First-principles data

InGaAlP$_{3}$ (No. 156) | GGA-PBE | m$_{h}$* (harmonic average over directions) 0.239 m0
Sn$_{2}$Pt$_{2}$S$_{7}$Se (No. 156), -2.25% biaxial strain in the (0001) plane | PBE+D3(BJ) | m$_{h}$* (harmonic average over directions) 0.540 m0 | E$_{strain}$ 11.96 meV atom⁻¹ | mean in-plane stress (negative in compression) -4.227 GPa
Mg$_{3}$SeTe$_{2}$ (No. 156) | RPBE | m$_{h}$* (harmonic average over directions) 0.476 m0
In3GaSe3S (P3m1) | PBE+D3(BJ) | m$_{h}$* (harmonic average over directions) 0.152 m0 | Hill shear modulus 16.75 GPa | VRH Young's modulus 42.05 GPa | elastic stiffness c11 71.58 GPa | elastic stiffness c12 23.20 GPa
ZnSnO3 (R3c), +1% biaxial strain in the (0001) plane | GGA-PBE (remark: doubtful) | m$_{h}$* (harmonic average over directions) 2.988 m0
Ba2SrTi3O9 (Cmmm), at 10 GPa | GGA-PBE (remark: doubtful) | m$_{h}$* (harmonic average over directions) 1.091 m0
Na2BiNbO6 (R3), on the lattice of Na2TaNbO6 | GGA-PBE | m$_{h}$* (harmonic average over directions) 4.883 m0
Mg$_{2}$Cd$_{2}$STe$_{3}$ (No. 25) | r²SCAN | m$_{h}$* (harmonic average over directions) 0.575 m0
ordered Sc$_{0.75}$Al$_{0.25}$N (No. 215), +1.5% uniaxial strain along [110] | GGA-PBEsol | m$_{h}$* (harmonic average over directions) 2.014 m0 | E$_{strain}$ 1.156 meV atom⁻¹ | tension-positive uniaxial stress 1.894 GPa
NaHHf$_{2}$O$_{5}$ (No. 8) | SCAN | m$_{h}$* (harmonic average over directions) 1.673 m0
cubic cesium lead fluoride | GGA-PBE | m$_{h}$* (harmonic average over directions) 0.364 m0
GeZrO$_{4}$ (No. 125) | WC (remark: doubtful) | m$_{h}$* (harmonic average over directions) 3.056 m0